First-principles data

| crystal | theory | result |
|---|---|---|
| 2H-AgAlO₂ (101̄0) with a trigonal BaZnO₂ (011̄2) overlayer | r2SCAN+rVV10 with HSE06 band edges | band offset VBM(BaZnO₂) − VBM(AgAlO₂) -0.757 eV; band offset CBM(BaZnO₂) − CBM(AgAlO₂) 0.347 eV |
| Fm-3m RbCl(100) on F-43m InSb(100) | r2SCAN+rVV10 with HSE06 band edges | band offset VBM(RbCl) − VBM(InSb) -3.67 eV; band offset CBM(RbCl) − CBM(InSb) 2.53 eV |
| cuprite Cu₂O (110) with a monoclinic BaBiO₃ (101̄) overlayer | r2SCAN+rVV10 with HSE06 band edges | band offset VBM(BaBiO₃) − VBM(Cu₂O) 0.494 eV; band offset CBM(BaBiO₃) − CBM(Cu₂O) -0.870 eV |
| cubic AlP (100) with a tetragonal Cu₂ZnSiTe₄ (001) overlayer | r2SCAN+rVV10 with HSE06 band edges | band offset VBM(Cu₂ZnSiTe₄) − VBM(AlP) 0.947 eV; band offset CBM(Cu₂ZnSiTe₄) − CBM(AlP) -0.440 eV |